DFT results

Task: estimate the r²SCAN shifted to the HSE06 gap result for Ag2ScInO4 [P-3m1, #164].
Answer: refractive index at long wavelengths 2.17, electronic permittivity 4.72, refractive index at 589 nm 2.26, birefringence at long wavelengths 0.082, birefringence at 589 nm 0.106 and onset of direct absorption at 1 per μm 3.93 eV

Q: What does r²SCAN+rVV10 shifted to the HSE06 gap give for Rb2LiBaCl5 [Cmc21, #36]?
A: The refractive index at long wavelengths is 1.68, the electronic permittivity is 2.82, the refractive index at 589 nm is 1.70, the birefringence at long wavelengths is 0.008, the birefringence at 589 nm is 0.009 and the Abbe number is 48.

Q: What does r²SCAN shifted to the HSE06 gap give for CaY2S4 [Pnma, #62]?
A: The refractive index at long wavelengths is 2.36, the electronic permittivity is 5.55, the refractive index at 589 nm is 2.48, the birefringence at long wavelengths is 0.046, the birefringence at 589 nm is 0.055 and the onset of direct absorption at 1 per μm is 3.37 eV.

Q: What does r²SCAN+rVV10 shifted to the HSE06 gap give for BiIn2GaSe6 [C2/c, #15]?
A: The refractive index at long wavelengths is 2.89, the electronic permittivity is 8.37, the refractive index at 589 nm is 3.44, the birefringence at long wavelengths is 0.112, the birefringence at 589 nm is 0.329 and the onset of direct absorption at 1 per μm is 2.18 eV.

Q: What does r²SCAN+rVV10 shifted to the HSE06 gap give for CaSbS2Br [C2/m]?
A: The refractive index at long wavelengths is 2.50, the electronic permittivity is 6.24, the refractive index at 589 nm is 2.71, the birefringence at long wavelengths is 0.354, the birefringence at 589 nm is 0.500 and the onset of direct absorption at 1 per μm is 2.67 eV.

Q: What does r²SCAN shifted to the HSE06 gap give for BiScS3 [R3c, #161]?
A: The refractive index at long wavelengths is 2.96, the electronic permittivity is 8.75, the refractive index at 589 nm is 3.34, the birefringence at long wavelengths is 0.103, the birefringence at 589 nm is 0.164 and the onset of direct absorption at 1 per μm is 2.47 eV.

Task: estimate the r²SCAN+rVV10 shifted to the HSE06 gap result for CdGa2Se3S [P1, #1].
Answer: refractive index at long wavelengths 2.51, electronic permittivity 6.29, refractive index at 589 nm 2.69, birefringence at long wavelengths 0.027, birefringence at 589 nm 0.039 and onset of direct absorption at 1 per μm 2.67 eV

Q: What does r²SCAN shifted to the HSE06 gap give for Na4PdIn3O8 [C2/m, #12]?
A: The refractive index at long wavelengths is 2.03, the electronic permittivity is 4.10, the refractive index at 589 nm is 2.19, the birefringence at long wavelengths is 0.181, the birefringence at 589 nm is 0.323 and the onset of direct absorption at 1 per μm is 2.28 eV.